According to a learned potential (on structures that it relaxed and DFT didn't), wolframite InTaO4 in P2/c, #13 (ion: H, by: interstitial, directions: 3) has a ML-potential 3D percolation barrier for interstitial H migration of 1.190 eV.